Calculated properties

Crystal & Space group & System & Functional & Remark & Electron affinity χ [eV] \\
\hline
HfSn3S5Se3 & Pm & freestanding sheet, 2L & HSE06+D3 & doubtful & 5.48 \\
IrPTe & Pca21 & (010) face, thickness t = 12.1 Å & DFT (PBEsol) & - & 4.46 \\
2H-aluminum phosphide & - & (11-20) face, thickness t = 3.9 Å & HSE06@PBE & - & 3.41 \\
BaCuBi intermetallic & P-6m2 & (11-20) face, thickness t = 6.9 Å & r2SCAN+SOC & - & 3.15 \\